Calculated properties

| compound | case | functional | remark | result |
|---|---|---|---|---|
| aminated (001) surface of monoclinic HfO2 with bridging NH2 and OH densities of 3.8 and 3.8 nm⁻², respectively | reaction C4H9S* → C4H8 + S* + H* at a full inhibitor layer of butanethiol (bound by BuSH + NH2* → C4H9S* + NH3; 3.8 per nm²), slab cell with a surface area of 1.06 nm² | optB88-vdW//r2SCAN+rVV10 | r2SCAN+rVV10 missed its lab check on layers' densities and losses; a higher saddle may lie on the way; other bonds change too; the slab has a lower form | energy barrier 2.88 eV |
| bare W(110) surface | reaction Hf(NMe2)4 → C8H23HfN4* + H* (by C-H scission; Hf(NMe2)4 = tetrakis(dimethylamido)hafnium) at a full inhibitor layer of butylsilane (bound by SiH3(nBu) → SiC4H11* + ½ H2; 4.7 per nm²), slab cell with a surface area of 1.48 nm² | r2SCAN+rVV10 | - | Bader net atomic charge of the reacting W at the saddle point 0.30 e; Bader net atomic charge of the reacting C at the saddle point 0.60 e; Bader net atomic charge of the reacting H at the saddle point -0.33 e |
| hydroxylated α-cristobalite SiO2(101) (4.9 single silanols/nm²) | reaction O-H* + Ru(tmm)(CO)3 → O-Ru(CO)3(tmm·H)* (Ru(tmm)(CO)3 = tricarbonyl(trimethylenemethane)ruthenium), slab cell with a surface area of 1.63 nm² | r2SCAN+rVV10 | - | interatomic distance across the newly formed H–C bond in the relaxed product 1.08 Å; interatomic distance across the newly formed Ru–O bond in the relaxed product 2.08 Å |
| bare TiN(100) slab | MoCl5 adsorbed on a full inhibitor layer of butanoic acid (bound by nPrCOOH → C4H7O2* + ½ H2; 5.6 per nm²), slab cell with a surface area of 1.78 nm² | transition-state theory on optB88-vdW//r2SCAN+rVV10 | not checked against measurements; each molecule is taken to wait as the bound ion; the adsorbed precursor is ionized, so this holds only at about one per cell; with estimated vibrations | kB T² d ln k_des/dT for molecular desorption at 400 °C 1.47 eV; 250 °C rate constant for desorption as the intact molecule, as log10(k/s⁻¹) 2.7; 400 °C rate constant for desorption as the intact molecule, as log10(k/s⁻¹) 5.9; 550 °C rate constant for desorption as the intact molecule, as log10(k/s⁻¹) 7.8 |
| bare Cu(111) surface | reaction RuO4 → RuO4* (between the inhibitors) at a full inhibitor layer of thiophene (bound by thiophene → C4H3S* + ½ H2; 4.7 per nm²), slab cell with a surface area of 1.48 nm² | optB88-vdW//r2SCAN+rVV10 | not checked against measurements; the inhibitors move aside, over an unknown barrier | ΔE, separated reactants → adsorbed products -1.55 eV |
| bare Ru(0001) surface | HfCl4 adsorbed on a full inhibitor layer of CF3C2H4SH (bound by CF3C2H4SH → C3H4SF3* + ½ H2; 5.7 per nm²), 1.57 nm² supercell, gas pressure 10 Pa | transition-state theory on optB88-vdW//r2SCAN+rVV10 | not checked against measurements; with estimated vibrations | log10 θeq of the intact molecule at 250 °C, neglecting reactions -9.3 |